CuAu-ordered GaAlAs2 in P-4m2, -0.8% uniaxial strain along [001]; DFT (PBE); hole mass (harmonic mean over directions) 0.162 m_e
trigonal BaSb2O6 in P-31m, constrained to the SrSb2O6 lattice; DFT-LDA (remark: doubtful); hole mass (harmonic mean over directions) 1.803 m_e
rhombohedral ordered Sc0.5Al0.5N in R3m, ε_[1-100] = -0.8%, uniaxial; DFT (PBEsol) (remark: doubtful); hole mass (harmonic mean over directions) 2.169 m_e
wurtzite AlN in P63mc, at 6 GPa; PBE+D3(BJ); hole mass (harmonic mean over directions) 0.681 m_e
antiperovskite K3AuO; mBJ (remark: doubtful); hole mass (harmonic mean over directions) 2.304 m_e
trigonal HfSiC2 in P3m1, +1.6% (0001) biaxial strain; DFT (PBEsol) (remark: doubtful); hole mass (harmonic mean over directions) 0.972 m_e
rock-salt CaSe in Fm-3m, -3% biaxial strain in the (001) plane; DFT (PBEsol); hole mass (harmonic mean over directions) 0.362 m_e; energy relative to the unstrained cell 21.31 meV/atom; mean in-plane stress, positive in tension -4.819 GPa
GeSiC2 in R3m, +1.6% biaxial strain in the (0001) plane; GFN1-xTB (tight binding); hole mass (harmonic mean over directions) 0.451 m_e; energy relative to the unstrained cell 7.677 meV/atom; mean in-plane stress, positive in tension 6.131 GPa
rhombohedral ZnSiN2 in R3m, +1.5% (0001) biaxial strain; r2SCAN+D4; hole mass (harmonic mean over directions) 0.655 m_e; energy relative to the unstrained cell 6.036 meV/atom; mean in-plane stress, positive in tension 6.236 GPa
cubic ZnS, under 3 GPa pressure; AM05; hole mass (harmonic mean over directions) 0.367 m_e; vs lab value: ZnS (zincblende, F-43m) at ambient pressure: hole mass = 0.59 m_e (300 K)
hexagonal La2O2S in P-3m1; DFT (PBEsol); hole mass (harmonic mean over directions) 1.545 m_e; shear modulus (Hill average) 53.43 GPa; Young's modulus (Hill average) 137.6 GPa; elastic constant C11 174.8 GPa; elastic constant C12 81.92 GPa
zinc-blende InP in F-43m; LDA+SOC; hole mass (harmonic mean over directions) 0.111 m_e; vs lab value: hole mass = 0.6 m_e (300 K)
α-rhombohedral B; DFT (PBEsol); hole mass (harmonic mean over directions) 0.279 m_e; vs lab value: B (β-rhombohedral, R-3m): hole mass = 1.8 m_e
rhombohedral GeSe; DFT (PBEsol) (remark: doubtful: the gap is so narrow that the bands may be inverted); hole mass (harmonic mean over directions) 0.241 m_e
cubic BaF2 in Fm-3m, under 2.5 GPa pressure; PBEsol+D3(BJ) (remark: doubtful); hole mass (harmonic mean over directions) 3.132 m_e
tetragonal ordered In0.5Al0.5P in P-4m2, constrained to the GaAlP2 lattice; DFT (PBEsol); hole mass (harmonic mean over directions) 0.278 m_e
B3 TiC; DFT-LDA (remark: doubtful); hole mass (harmonic mean over directions) 0.877 m_e
FeAs2 in Pnnm, -3% uniaxial strain along [100]; DFT-LDA (remark: doubtful: the gap is so narrow that the bands may be inverted); hole mass (harmonic mean over directions) 1.672 m_e
wurtzite CdS in P63mc, at 4 GPa; DFT (PBEsol); hole mass (harmonic mean over directions) 0.329 m_e; vs lab value: CdS (P63mc) at ambient pressure: hole mass = 0.8 m_e (density-of-states)
NaN3 in R-3m, +3% uniaxial strain along [0001]; DFT (PBEsol); hole mass (harmonic mean over directions) 2.274 m_e; energy relative to the unstrained cell 3.191 meV/atom; uniaxial stress, positive in tension 2.424 GPa
cristobalite-type BPO4 in I-4, +1% (001) biaxial strain; DFT-LDA (remark: doubtful); hole mass (harmonic mean over directions) 2.344 m_e
zinc-blende GaAs in F-43m, +3% uniaxial strain along [001]; DFT (PBE) (remark: doubtful: the gap is so narrow that the bands may be inverted); hole mass (harmonic mean over directions) 0.038 m_e; vs lab value: unstrained GaAs (F-43m): hole mass = 0.5 m_e (averaged)
tetragonal ordered Sc0.5In0.5N in P-4m2, +1% biaxial strain parallel to (001), zero out-of-plane strain; DFT (PBE); hole mass (harmonic mean over directions) 1.201 m_e; energy relative to the unstrained cell 2.481 meV/atom; mean in-plane stress, positive in tension 2.735 GPa
tetragonal BAlP2 in P-4m2; DFT (PBE); hole mass (harmonic mean over directions) 0.320 m_e